Computed values

[r2SCAN+rVV10] AlN (wurtzite, overall cation-site occupancy: Mg 12.5%, Zr 12.5%, adjacent basal planes filled with dopants in turn), stress-free, Al36Mg6Zr6N48 cell: static dielectric constant in the c-plane, strain-clamped = 9.19, κ33 (static, fixed strain) = 10.06
[rev-vdW-DF2] 5-layer stack of BN in Ab Bc Ab Bc Cb stacking, sites lettered from the bottom, anions in capitals (remark: not checked against measurements): a (constrained to the monolayer lattice constant aML) = 2.509 Å, binding energy per interface between layers = 21.27 meV Å⁻², potential step (top vacuum minus bottom vacuum) = 138.4 mV, 2D polarization Pz (+z upward, normal to the layers) = 1.225 pC/m
[scalar-relativistic CCSD(T)] an isolated pair of neutral Sn and Sb atoms, lowest electronic state found, head-on collision, by centre-of-mass energy (remark: not checked against measurements): turning-point distance for a collision energy of 1 eV = 2.045 Å, turning-point distance for a collision energy of 3 eV = 1.948 Å, turning-point distance for a collision energy of 10 eV = 1.761 Å, turning-point distance for a collision energy of 30 eV = 1.525 Å, turning-point distance for a collision energy of 100 eV = 1.243 Å, turning-point distance for a collision energy of 300 eV = 0.998 Å
[B2GP-PLYP-D3(BJ)//ωB97X-D3(BJ)] gas-phase dissociative ionization e⁻ + MoCl4(OtBu) → MoCl4 + OtBu⁺ (rearranged) + 2 e⁻ (remark: not checked against measurements): reaction threshold energy from thermochemistry at 0 K = 8.64 eV
[r2SCAN on r2SCAN+rVV10 geometries] Rh(111) (clean surface), C atom (bonded to 3 H and Si; C-Si 1.89 Å) of intact adsorbed SiMe3(NHSiMe3), coverage 1.01 per nm² (remark: at best metastable, as a reacted form is lower): ground-state QTAIM charge of C = -0.74 e, atoms-in-molecules (AIM) charge on C with the core vacancy present and its charge counted = -1.43 e, Bader electrons gained by the adsorbate upon core-hole creation (overestimates the charge transfer) = 0.41
[r²SCAN] yttrium aluminum garnet (Al5O12Y3), ruthenium on the aluminum site (Ru_Al), on the 16a site with 6 O neighbours at a mean 1.92 Å (remark: the spin is unsure): number of unpaired spins in charge state +2 = 3, number of unpaired spins in charge state +1 = 2, number of unpaired spins in charge state 0 = 1, number of unpaired spins in charge state -1 = 0.0, m_loc(Ru), q = +2, PAW-sphere projection = 2.14 μ_B, m_loc(Ru), q = +1, PAW-sphere projection = 1.57 μ_B
[RPBE on rescaled r2SCAN geometries] V (space group Im-3m), C trapped at a vacancy, vacancies in equilibrium, under 1 bar each of CH4 and H2, if no compound forms (remark: not checked against measurements; run without spin, though r2SCAN would give the crystal moments): log10 of the carbon solubility (atoms per host atom) at 100 °C = -21.8, log10 of the carbon solubility (atoms per host atom) at 400 °C = -9.2, log10 of the carbon solubility (atoms per host atom) at 800 °C = -3.1
[r²SCAN] amorphous InGaZnO4 of low density (4.75 g/cm³), Zn atom (bonded to 4 O; to 3 O without the defect; 2.43 Å from the defect) at interstitial H (charge +1; as a hydroxyl; nearest metals Zn at 2.4 Å, In at 2.5 Å, Zn at 2.6 Å, Ga at 3.3 Å and Ga at 3.7 Å) (remark: such values missed their lab check; a learned potential made the glass; the sign means little, as η is near 1): ⁶⁷Zn quadrupole coupling constant (C_Q) = -24.2 MHz, EFG asymmetry parameter η = 0.91